Q: What does r2SCAN give for ordered Al$_{0.5}$In$_{0.5}$BSb$_{2}$ (P-4m2, tetragonal) (2 + 2 superlattice)?
A: The mean density of states in a window of roughly ±0.4 eV centred on E$_{F}$ is 0.080 states/eV per atom.

Q: What does TPSS give for ordered Hf$_{0.5}$Zr$_{0.5}$MoN$_{2}$ (P-6m2, hexagonal) (2 + 2 superlattice)?
A: The mean density of states in a window of roughly ±0.4 eV centred on E$_{F}$ is 0.280 states/eV per atom.

Task: estimate the WC result for PdCuInBi (P3m1).
Answer: mean density of states in a window of roughly ±0.4 eV centred on E$_{F}$ 0.392 states/eV per atom

Q: What does PBE+D3(BJ) give for ordered HfS$_{0.5}$Se$_{0.5}$Te (P3m1, trigonal)?
A: The mean density of states in a window of roughly ±0.4 eV centred on E$_{F}$ is 0.218 states/eV per atom.

Q: What does optB88-vdW give for ZrC (P6$_{3}$/mmc, hexagonal)?
A: The mean density of states in a window of roughly ±0.4 eV centred on E$_{F}$ is 0.182 states/eV per atom.

Q: What does r2SCAN give for Ti$_{2}$Mo$_{2}$CN (Imm2, orthorhombic)?
A: The mean density of states in a window of roughly ±0.4 eV centred on E$_{F}$ is 0.681 states/eV per atom.

Q: What does PBEsol+SOC give for MoGeSi (Cmmm)?
A: The mean density of states in a window of roughly ±0.4 eV centred on E$_{F}$ is 0.185 states/eV per atom.

Task: estimate the r2SCAN result for HfMoN$_{2}$ (P-6m2, hexagonal).
Answer: mean density of states in a window of roughly ±0.4 eV centred on E$_{F}$ 0.536 states/eV per atom